Task: estimate the PBEsol result for the band of the O-H stretch of weakly hydrogen-bonded OH bonded to Si (the lower in wavenumber of 2 such; 2 modes per cell) at the reacting site before the step O-H* + Mo(NtBu)2(NMe2)2 → O-Mo(NtBu)2(NMe2)* + HNMe2 on (101)-oriented alpha-cristobalite SiO2 with 4.9 Q3 Si-OH surface sites per nm² (in-plane cell area of 1.6 nm²) (remark: not checked against measurements).
Answer: IIR per cell (E ⊥ surface) 29 km/mol